Calculated properties

rev-vdW-DF2 gives the reaction Ta(CH3)3Cl2(g) + (CH3)3CNH2(g) → TaN(s) + 5/4 CH2CCH2(g) + 13/4 CH4(g) + 2 HCl(g) (remark: this method missed its lab check, putting depositions too far uphill) a ZPE-uncorrected reaction energy (electronic energies only) of 0.61 eV, a Gibbs free energy change at 200 °C for gaseous reactants and products each at 1 bar of -2.46 eV, a Gibbs free energy change at 300 °C for gaseous reactants and products each at 1 bar of -3.01 eV and a Gibbs free energy change at 400 °C for gaseous reactants and products each at 1 bar of -3.55 eV.